{"formula": "Ca3Mg2RuO3", "sg": "P4/nmm", "xc": "r2SCAN+rVV10", "rigidity modulus [GPa]": 66, "Young's modulus [GPa]": 163}
{"formula": "VTeO4F", "sg": "P21", "xc": "r2SCAN+rVV10", "rigidity modulus [GPa]": 24, "Young's modulus [GPa]": 57}
{"formula": "MgBeCl₄", "sg": "Cmcm, No. 63", "xc": "r2SCAN+rVV10", "magnetization M [μB per atom]": 0.00}
{"formula": "FrGaTe₂", "sg": "I4/mcm, No. 140", "xc": "r2SCAN+rVV10", "magnetization M [μB per atom]": 0.00}
{"formula": "NiTcSbO₇", "sg": "P-3, No. 147", "xc": "r2SCAN+U+rVV10", "mass per unit volume [g/cc]": 4.93, "ΔE vs. competing phases [meV atom⁻¹]": 48}
{"formula": "CeNb₂C₃", "sg": "C2/m, No. 12", "xc": "r2SCAN", "heat of formation [eV per atom]": -0.47}
{"formula": "Cs₂TlAlF₆", "sg": "Fm-3m, No. 225", "xc": "HSE06", "theoretical Eg^dir [eV]": 6.99}
{"formula": "Pb₃SiO₅", "sg": "P2₁, No. 4", "xc": "r2SCAN", "shallow-acceptor binding energy (hydrogenic effective-mass model) [meV]": 97.7, "acceptor Bohr radius [Å]": 4.2, "Eb (hydrogenic donor) [meV]": 39.4, "donor Bohr radius [Å]": 9.7, "static relative permittivity εr screening a point charge": 18.8}